r2SCAN run on amorphous In-Ga-Zn oxide (In:Ga:Zn = 1:3:2), In atom (bonded to 5 O; to 6 O without the defect; 2.47 Å from the defect) at an O vacancy (charge 0; the missing O was bonded to 1 In, 1 Ga and 1 Zn; nearest metals Zn at 1.5 Å, Ga at 1.6 Å, In at 2.5 Å, Ga at 3.1 Å and Ga at 3.1 Å) (remark: such values missed their lab check, which had only other elements; a learned potential made the glass) finished: quadrupole coupling constant C_Q of ¹¹⁵In = -180 MHz, ηQ = 0.21
r2SCAN run on GaAs (F-43m), C on As's site at the As core of the 90° Shockley partial, Burgers vector 1/6⟨112⟩, line along ⟨110⟩, glide plane (111), core structure: glide set, with the double-period reconstruction, one defect per 16.0 Å of line (remark: this method missed its lab check in Si; includes the potential of a charged line, which depends on the cell) finished: defect–dislocation interaction energy at defect charge q = -1, with attraction counted as positive = 0.84 eV
LAK on r2SCAN geometries run on amorphous In-Ga-Zn-O (In:Ga:Zn = 1:3:6), In atom (bonded to 6 O; 3.57 Å from the defect) at interstitial H (charge -1; as H on metal; nearest metals Ga at 1.6 Å, Zn at 2.0 Å, Zn at 2.1 Å, Zn at 3.2 Å and Zn at 3.3 Å) (remark: such values missed their lab check, which had only other elements; a learned potential made the glass; usually not the lowest form at this charge) finished: quadrupole coupling constant C_Q of ¹¹⁵In = 320 MHz
r2SCAN+rVV10 on rescaled r2SCAN geometries run on Ru-Al compound RuAl (Pm-3m), boron at an interstitial site (B(i)), B2H6 and H2 partial pressures of 1 bar each, compound formation neglected (remark: not checked against measurements) finished: log10 of the boron solubility (atoms per host atom) at 100 °C = -4.8
r2SCAN+rVV10 run on vacuum-separated Hf0.5Zr0.5O2 (001) slab containing 4 cation layers and constructed from the monoclinic structure (space group P21/c), Hf/Zr/Hf/Zr plane sequence, bare faces (remark: not checked against measurements; the k-mesh can miss a band edge) finished: electron affinity χ referenced to the bulk CBM on the side with the higher vacuum level = 3.42 eV, electron affinity from the bulk CBM at the surface with the lower vacuum level = 3.37 eV
r2SCAN with HSE06 band edges run on hafnium oxide HfO2 (Pca21), hydrogen at an interstitial site (H(i)), under the most favourable growth conditions for the dopant, Δμ_H = -0.71 eV relative to the elemental phase (remark: a lower state may be missing; not checked against measurements) finished: formation energy in the +1 charge state with the Fermi level at the valence band maximum = -1.80 eV, formation energy in the -1 charge state with the Fermi level at the valence band maximum = 6.02 eV, formation energy with the Fermi level at midgap = 1.24 eV
HSE06 run on Si vacancy near the interface of SiO2 on 4H-SiC(11-20), on the 4H-SiC side, 5.3 Å from interface 2, site with 4 C nearest neighbors (remark: one site in one model; a metastable level; the defect moves or rebonds away from this site; this method missed its lab check) finished: Et − Ev (+1/-1), 4H-SiC = 1.99 eV
rev-vdW-DF2 run on *CH2CH2I → *C2H4 + *I over Ni(111) (remark: the saddle is mainly another motion than the bond's breaking) finished: carbon-iodine distance in the activated complex (bond being broken) = 2.21 Å, TS imaginary mode frequency with a frozen slab (absolute value) = 16 cm^-1, Bader charge on the adsorbate in the transition state (net) = -0.29 e, ΔE_ZPE‡ for the forward reaction = -0.03 eV
PBEsol run on Hf-substituted perovskite SrTiO3 (4 Hf on Ti sites per 8 formula units), one SQS supercell, zero stress, Cc symmetry, apc ≤ bpc ≤ cpc (remark: the same calculation in r2SCAN+rVV10 missed its lab check; the cell is polar, so this may be a frozen ferroelectric's response; omits the quantum motion that keeps real SrTiO3 non-polar) finished: soft-mode frequency along the a axis = 74 cm^-1, frequency of the soft mode polarized along b = 71 cm^-1, frequency of the soft mode polarized along c = 71 cm^-1, ratio of the soft-mode dielectric strength to the ionic permittivity along a = 0.12, soft-mode share of the b-axis lattice permittivity = 0.23, soft-mode dielectric strength normalised to the sum over all polar phonons (E ∥ c) = 0.23
r2SCAN run on 2H-WSe2 (P63/mmc), vacancy–hydrogen defect pair (V(W)–H(i)), 2H polytype, at the measured lattice, charge -1, C2v symmetry, local vibrational mode: the highest of 3, an asymmetric W-H-W stretch (remark: the ground state's spin is unsure; may depend on the cell's size and k-points; rough, as the stretch pulls hard on its neighbours) finished: ν_harm = 1284 cm^-1, wavenumber ν̃ in the harmonic approximation for ²H on the defect's H site = 910 cm^-1
HSE06 run on cubic In2O3, cobalt incorporated on the indium sublattice (Co(In)), charge 0, spin 2, on the In site with 6 O at a mean 2.18 Å, about S6 symmetry, nucleus: Co with 6 O at 2.06 to 2.08 Å, part of the defect and with the most spin (remark: transition-metal guests' couplings missed their lab check; the orbital term is left out, and may be large) finished: A_iso(⁵⁹Co) = -174 MHz, ⁵⁹Co anisotropic HFCC T (A∥ = a_iso + 2T) = -45.5 MHz
r2SCAN with spin–orbit coupling run on Lu-Ag compound LuAg2 (I4/mmm), after r2SCAN structural relaxation finished: ⟨vF⟩ = 8.20 ×10⁵ m/s
CCSD(T)//ωB97X-D3(BJ) run on gas-phase dissociative ionization e⁻ + BuPO3H2 → CH3CH2CH2CH2PO2OH⁺ (rearranged) + H + 2 e⁻, parent molecule: butylphosphonic acid (remark: not checked against measurements) finished: thermochemical threshold at 0 K = 12.26 eV
HSE06 ΔSCF on r2SCAN+rVV10 geometries run on dried amorphous SiO2, with strained, exposed Si and 1.4 free OH per nm², C atom (bonded to 3 F and C) of intact adsorbed CF3COOH, coverage 0.69 per nm² (remark: not checked against measurements; one small patch, and a learned potential made the glass; the surface is metastable, as it has a lower form; at best metastable, as a reacted form is lower; less sure, as electrons probably drifted into a level that the hole pulls down) finished: C 1s core-electron binding energy shift (ΔCEBE) relative to C bound to 3 F and C in an isolated CF3COOH molecule = 0.77 eV
optB88-vdW//rev-vdW-DF2 run on CH3CH_ads → CH2CH_ads + H_ads on aluminum-terminated theta-phase CuAl2(001) (remark: the same calculation in rev-vdW-DF2 missed its lab check) finished: activation barrier relative to the adsorbed reactant = 1.47 eV
LC-ωPBE-D3(BJ)/SMD//B3LYP-D4 run on aqueous-phase oxidation of GeH2(SiH3)-SiH3 (a cluster representing SiGe) at the Ge-Si bond by the HO2⁻ ion, 1 mol L⁻¹ etchant, stepwise oxidation mechanism, no extra explicit waters (remark: this method missed its lab check; with so few waters the separated reactants lie too high, so the etchant seems too reactive; ωB97M-V's barriers for Ge and SiGe are far above those from measured etch rates) finished: Δ‡G at 25 °C (greatest increase from the reactants or any preceding local minimum, counting those off the path) = 43.8 kJ/mol, log10 k (Eyring, per bond, k in s⁻¹, 25 °C, 1 M etchant) = 5.1
rev-vdW-DF2//r2SCAN+rVV10 run on amorphous InGaZnO4 with 6.9×10¹⁴ OH/cm², inhibitor layer of (dimethylamino)trimethylsilane (bound by SiMe3(NMe2) + H* → SiC3H9* + C2H7N), slab cell with a surface area of 1.16 nm² (remark: r2SCAN+rVV10 missed its lab check on layers' densities and losses; one patch of a glass that a learned potential made; the slab has a lower form) finished: differential adsorption reaction energy per molecule, 0 → 0.9 molecules/nm² (negative = exothermic) = -0.93 eV, differential adsorption reaction energy per molecule, 0.9 → 1.7 molecules/nm² (negative = exothermic) = -0.87 eV, differential adsorption reaction energy per molecule, 1.7 → 2.6 molecules/nm² (negative = exothermic) = -0.87 eV, differential adsorption reaction energy per molecule, 2.6 → 3.4 molecules/nm² (negative = exothermic) = -0.35 eV, differential adsorption reaction energy per molecule, 3.4 → 4.3 molecules/nm² (negative = exothermic) = 0.73 eV
ωB97M-V//ωB97X-D3(BJ) run on gaseous WO2(OMe)2, name: dimethoxodioxotungsten finished: W 5d character of the added electron's orbital in the geometry-optimised anion = 64 %, O 2p character of the added electron's orbital in the geometry-optimised anion = 18 %, W 6s character of the added electron's orbital in the geometry-optimised anion = 10 %, fraction of the excess-electron orbital not spanned by the occupied free-atom shells at the anion equilibrium geometry = 4 %, r.m.s. radius of the attached electron's orbital in the geometry-optimised anion = 1.6 Å
HSE06 on r2SCAN+rVV10 geometries run on GaN, layered hexagonal, buckling suppressed by constraint, cation-site dopants Ca (12.5%) and Hf (12.5%), fully relaxed Ga36Ca6Hf6N48 supercell, one special quasi-random structure (remark: not checked against measurements) finished: valence-band-edge shift from the wurtzite phase, referenced to the anions = 0.12 eV, E_CBM − E_CBM(wurtzite), aligned at the anions = 0.01 eV
r2SCAN-D4//ωB97X-D3(BJ) run on dissociative attachment process e + SiH2(C2H4) → H⁻ + SiH(C2H4) in the gas phase (remark: not checked against measurements) finished: thermochemical threshold at 0 K = 3.04 eV
RPBE//r2SCAN+rVV10 run on H-covered Ge(111), reaction BCl3(g) + H* → BCl2* + HCl(g) (exchange with a surface group; the two bonds swap partners) at a surface Ge atom, lateral cell area of 1.25 nm² (remark: not checked against measurements) finished: adsorption energy before reaction (negative if bound) = 0.44 eV, net reaction energy including product desorption, from separated reactants to separated products = 0.84 eV, reaction energy ΔE, separated reactants → adsorbed products (before desorption) = 0.91 eV, desorption energy of the gas-phase product = -0.07 eV
rev-vdW-DF2 run on *AlHF2 → *AlHF + *F over Ir(111) (remark: this method missed its lab check; the barrier may be too low, as DFT didn't follow the whole path; the barrier may be far too high, as the path may not begin at the reactant's lowest pose) finished: ETS − E(gas-phase reactant) = -0.06 eV
scalar-relativistic Hartree-Fock run on neutral Li atom interacting with a neutral Ta atom in vacuum, lowest-energy state found, zero impact parameter, as a function of c.m. collision energy (remark: not checked against measurements; lacks spin-orbit coupling, which matters here) finished: distance of closest approach r0 at E = 1 eV = 1.971 Å, distance of closest approach r0 at E = 3 eV = 1.693 Å, distance of closest approach r0 at E = 10 eV = 1.317 Å, distance of closest approach r0 at E = 30 eV = 1.022 Å, distance of closest approach r0 at E = 100 eV = 0.748 Å
r2SCAN run on amorphous In-Ga-Zn-O (In:Ga:Zn = 1:1:4), Zn atom (bonded to 4 O; 3.45 Å from the defect) at an O vacancy holding one H (charge +1; as H on metal; the missing O was bonded to 4 Zn; nearest metals Zn at 2.0 Å, Zn at 2.0 Å, Zn at 2.0 Å, Zn at 3.0 Å and Zn at 3.4 Å) (remark: not checked against measurements; a learned potential made the glass; without the cell's charged background, about 0.2 eV higher per unit of positive charge; with the core hole its sign may differ) finished: initial-state Zn 1s core-level binding energy shift relative to the Zn average in the defect-free film = 0.16 eV, defect-induced initial-state shift in the Zn 1s binding energy of the same atom = 0.06 eV